{"formula": "MgLaCuP₂", "sg": "P3m1, no. 156", "case": "ε_biax = -2.4% in the (112̄0) plane", "xc": "DFT (r2SCAN)", "energy difference ΔE with respect to the unstrained lattice [meV per atom]": 12.76, "mean in-plane normal stress in the tension-positive convention [GPa]": -4.262}
{"formula": "barium oxide", "sg": "F4̄3m, no. 216", "experiment": "BaO (NaCl type, Fm-3m): smallest direct gap 3.98 eV (single crystal, 2 K, direct gap at X point)", "xc": "DFT (PBEsol)", "theoretical minimum vertical band gap [eV]": 3.567}
{"formula": "CsRbAu₂Cl₂F₄", "sg": "Cm, no. 8", "xc": "HSE03", "theoretical band gap [eV]": 2.46}
{"formula": "Cd₆SSe₄Te", "sg": "P3m1, no. 156", "xc": "DFT (r2SCAN)", "formation energy from the elements [eV per atom]": -0.72}
{"formula": "Ga₃NAs₂", "sg": "P3m1, no. 156", "case": "at a pressure of 1.5 GPa", "xc": "DFT-LDA", "electronic DOS in a window of about ±0.2 eV centered on the Fermi energy [states/eV per atom]": 0.093}
{"formula": "HfAuCuIn", "sg": "F4̄3m, no. 216", "case": "using the HfPdCuIn cell parameters", "xc": "DFT (r2SCAN)", "electronic DOS in a window of about ±0.2 eV centered on the Fermi energy [states/eV per atom]": 0.300, "average Fermi velocity [10⁵ m/s]": 7.761, "unscreened plasma energy averaged over polarisation directions [eV]": 5.562, "⟨ρλ⟩ (orientational average) [10⁻¹⁶ Ω m²]": 13.44}
{"formula": "SrMn₂P₂", "sg": "Fmmm, no. 69", "xc": "DFT (PBEsol)", "density ρ [g/cm3]": 5.249, "average distance from each atom to its closest neighbor [Å]": 2.421, "avg. distance from Sr to its 16 NNs [Å]": 3.307}
{"formula": "In₂AlP₃", "sg": "P3m1, no. 156", "xc": "PET-OMAD-S (machine-learned potential)", "average lattice thermal conductivity at 300 K [W/mK]": 28.50, "lattice contribution to the thermal conductivity normal to the c axis at 300 K [W/mK]": 32.04, "lattice contribution to the c-axis thermal conductivity at 300 K [W/mK]": 21.43, "average κ_L at 300 K (isotopically pure) [W/mK]": 28.59}
{"formula": "Au₃Ag₂", "sg": "C2/m, no. 12", "case": "ε_biax = +1.2% in the (001) plane", "xc": "SevenNet-l3i5 (machine-learned potential)", "frequency of the lowest Γ-point optical mode (negative values denote imaginary frequencies) [cm-1]": 57.58}
{"formula": "Na₂Sc₂S₃Te", "sg": "C2, no. 5", "xc": "DFT (r2SCAN)", "remark": "doubtful: it relaxed to a cell whose proportions differ from the given one's by over 8%", "frequency of the lowest Γ-point optical mode (negative values denote imaginary frequencies) [cm-1]": 65.55, "average high-frequency dielectric constant": 4.419, "n_avg (long-wavelength limit, mean over directions)": 2.102}
{"formula": "NaCl-type magnesium selenide", "case": "-4.5% [111] uniaxial strain", "xc": "OFR2", "average volume per atom [Å3/atom]": 19.5}
{"formula": "CaLa₂AlO", "sg": "P4/mmm, no. 123", "xc": "DFT (r2SCAN)", "electronic DOS in a window of about ±0.2 eV centered on the Fermi energy [states/eV per atom]": 0.486, "unscreened plasma energy averaged over polarisation directions [eV]": 3.072, "ω_p (basal plane) [eV]": 3.260, "intraband plasma energy for polarisation parallel to the c axis [eV]": 2.657, "⟨ρλ⟩ (orientational average) [10⁻¹⁶ Ω m²]": 23.20, "resistivity–mean free path product in the basal plane [10⁻¹⁶ Ω m²]": 20.62}